Task: estimate the r2SCAN+rVV10 result for the reaction Hf(NH2)4* → Hf vacancy + Hf(NH2)4(g) at a top Hf atom (originally bonded to 6 F) on (100) HfF<sub>4</sub> (1.52 nm² cell) (remark: not checked against measurements).
Answer: desorption energy of the etch product 4.88 eV

Task: estimate the rev-vdW-DF2//r2SCAN+rVV10 result for the reaction Ga(C2H5)3* → Ga vacancy + Ga(C2H5)3(g) at a top Ga atom (originally bonded to 5 F) on GaF<sub>3</sub> (amorphous) (1.39 nm² cell) (remark: not checked against measurements; a state may be metastable; one site of one small amorphous model).
Answer: desorption energy of the etch product 2.13 eV